At the r²SCAN+rVV10 level, sodium thallium yttrium chloride (NaTl2YCl6) (P2_1/c) shows a distance between the nearest yttrium and chlorine atoms of 2.63 Å, a distance between the nearest sodium and chlorine atoms of 2.72 Å and a distance between the nearest thallium and chlorine atoms of 3.17 Å. At the r²SCAN level, intermetallic Fe3RhPt4 (Pmma) shows a distance between the nearest iron and platinum atoms of 2.66 Å, a distance between the nearest iron and rhodium atoms of 2.69 Å, a Pt–Pt nearest-neighbor distance of 2.69 Å and a Fe–Fe nearest-neighbor distance of 2.70 Å. According to r²SCAN+rVV10, AuSbS2 (C2/c) has a distance between the nearest gold and sulfur atoms of 2.31 Å and a distance between the nearest antimony and sulfur atoms of 2.45 Å. According to r²SCAN, Y6BS5 (C2/m) has a distance between the nearest yttrium and boron atoms of 2.59 Å and a distance between the nearest yttrium and sulfur atoms of 2.76 Å. At the r²SCAN+U level, iron titanium oxide (Fe11Ti5O24) (P1) shows a distance between the nearest titanium and oxygen atoms of 1.84 Å and a distance between the nearest iron and oxygen atoms of 1.94 Å. According to r²SCAN, intermetallic Ca3Au4Sn (R-3m) has a distance between the nearest calcium and gold atoms of 3.01 Å and a distance between the nearest gold and tin atoms of 3.11 Å. At the r²SCAN level, K3TeO3F3 (R3) shows a distance between the nearest tellurium and oxygen atoms of 1.83 Å, a distance between the nearest tellurium and fluorine atoms of 2.02 Å, a distance between the nearest potassium and oxygen atoms of 2.59 Å and a distance between the nearest potassium and fluorine atoms of 2.62 Å. At the r²SCAN level, intermetallic La3Mg3IrPt2 (P-62m) shows a distance between the nearest magnesium and iridium atoms of 2.75 Å, a distance between the nearest magnesium and platinum atoms of 2.98 Å and a distance between the nearest lanthanum and iridium atoms of 3.10 Å. At the r²SCAN level, intermetallic Ca3Cu8 (Im-3m) shows a Cu–Cu nearest-neighbor distance of 2.48 Å and a distance between the nearest calcium and copper atoms of 2.89 Å. According to r²SCAN+rVV10, C5H5AgO4 (C2/c) has a distance between the nearest hydrogen and carbon atoms of 1.09 Å, a distance between the nearest carbon and oxygen atoms of 1.21 Å and a distance between the nearest silver and oxygen atoms of 2.19 Å. At the r²SCAN level, intermetallic Sc3Mg2Ir (Cmmm) shows a distance between the nearest scandium and iridium atoms of 2.78 Å and a distance between the nearest scandium and magnesium atoms of 2.88 Å. At the r²SCAN level, LaMg3Ag (Pnma) shows a distance between the nearest magnesium and silver atoms of 2.76 Å and a distance between the nearest lanthanum and silver atoms of 3.30 Å. At the r²SCAN level, Hf2Co2Ag (P4/mbm) shows a Co–Co nearest-neighbor distance of 2.41 Å, a distance between the nearest hafnium and cobalt atoms of 2.62 Å and a distance between the nearest cobalt and silver atoms of 2.82 Å. At the r²SCAN level, intermetallic LaNi4Zn (F-43m) shows a Ni–Ni nearest-neighbor distance of 2.43 Å, a distance between the nearest nickel and zinc atoms of 2.90 Å and a distance between the nearest lanthanum and nickel atoms of 2.91 Å. According to r²SCAN, sodium neodymium samarium sulfide (Na2NdSmS4) (P2/m) has a distance between the nearest samarium and sulfur atoms of 2.81 Å, a distance between the nearest neodymium and sulfur atoms of 2.84 Å and a distance between the nearest sodium and sulfur atoms of 2.94 Å. At the r²SCAN+rVV10 level, Li2RbAsI6 (R-3) shows a distance between the nearest arsenic and iodine atoms of 2.87 Å, a distance between the nearest lithium and iodine atoms of 2.93 Å and a distance between the nearest rubidium and iodine atoms of 3.62 Å. According to r²SCAN, palladium platinum selenide (PdPt4Se8) (R-3m) has a distance between the nearest platinum and selenium atoms of 2.50 Å and a distance between the nearest palladium and selenium atoms of 2.69 Å. At the r²SCAN level, lithium actinium indium sulfide (LiAc2InS5) (Cmc2_1) shows a distance between the nearest lithium and sulfur atoms of 2.33 Å, a distance between the nearest indium and sulfur atoms of 2.48 Å and a distance between the nearest actinium and sulfur atoms of 3.02 Å. At the r²SCAN level, uranium molybdenum carbide (UMoC2) (Pnma) shows a distance between the nearest molybdenum and carbon atoms of 2.15 Å and a distance between the nearest uranium and carbon atoms of 2.39 Å. According to r²SCAN, zirconium palladium antimonide (Zr2PdSb3) (P-4m2) has a distance between the nearest palladium and antimony atoms of 2.79 Å and a distance between the nearest zirconium and antimony atoms of 2.97 Å. At the r²SCAN level, RuLi4SbO6 (C2) shows a distance between the nearest antimony and oxygen atoms of 1.99 Å, a distance between the nearest ruthenium and oxygen atoms of 2.01 Å and a distance between the nearest lithium and oxygen atoms of 2.09 Å. According to r²SCAN+rVV10, lanthanum cobalt silicide (La2Co2Si) (R-3m) has a distance between the nearest cobalt and silicon atoms of 2.34 Å and a distance between the nearest lanthanum and cobalt atoms of 2.86 Å. According to r²SCAN+rVV10, strontium tin telluride (SrSn3Te4) (Cmmm) has a distance between the nearest tin and tellurium atoms of 3.17 Å and a distance between the nearest strontium and tellurium atoms of 3.27 Å. At the r²SCAN level, CaIn2S4 (Cmcm) shows a distance between the nearest indium and sulfur atoms of 2.52 Å and a distance between the nearest calcium and sulfur atoms of 2.76 Å.